Calculated properties

HISS predicts that Ta5TiFe2 (P-4m2) has a V/N of 16 Å3/atom.
r2SCAN+rVV10 predicts that the (100) surface of MgMnGe (P4/nmm) (3.8 Å film) has a DOS near EF (about ±0.2 eV) of 0.593 states/eV per atom, a DOS spin polarization near EF of -7.28 % and a largest on-site spin moment of 3.333 μ_B.